Simulation summary

Cs$_3$Bi$_2$Br$_9$ [P$\bar{3}$m1], H at an interstitial site by HSE06 hybrid DFT → (+/−) CTL above the VBM 1.88 eV, (+/−) CTL below the CBM 1.25 eV